Computed values

Calculations on TiCd2Sn intermetallic (P4/mmm) with r2SCAN-L yield a formation energy of -0.02 eV/atom. With DFT-PBEsol, we obtain for potassium gallium selenide (KGaSe2) (I-42d) a formation energy of -0.90 eV/atom.